Q: What does DFT-r2SCAN give for KGdGeS4 [P21]?
A: The volume is 26 Å³/atom.

Task: estimate the r²SCAN+D4 result for N2S5O4Cl4 [C2].
Answer: volume 21 Å³/atom